With r²SCAN, we obtain for a Ga atom (bonded to 4 O and 1 H; to 5 O without the defect; 1.73 Å from the defect) at an O vacancy holding two H (charge 0; as two H on metals; the missing O was bonded to 1 In, 1 Ga and 2 Zn; nearest metals Zn at 1.9 Å, Ga at 1.9 Å, Zn at 2.2 Å, In at 2.8 Å and Ga at 3.4 Å) in a-In–Ga–Zn–O with cation ratio In:Ga:Zn = 3:1:2 (remark: such values missed their lab check; a learned potential made the glass) a ⁷¹Ga quadrupole coupling constant (C_Q) of 10.1 MHz and a ηQ of 0.43. With DD-PBE0, we obtain for Cl occupying the oxygen site in a-InGaZnO4 cooled from the melt at 3 K/ps (Fermi level at Ec, reference states 1/2 Cl2 and 1/2 O2, first shell of the O site before defect formation: Zn 2.02 Å, In 2.07 Å, Zn 2.10 Å, In 2.12 Å) (remark: a learned potential made the glass; not checked against measurements; one site in one model; includes a lasting rearrangement of the glass) a formation energy in charge state +1 of 2.08 eV.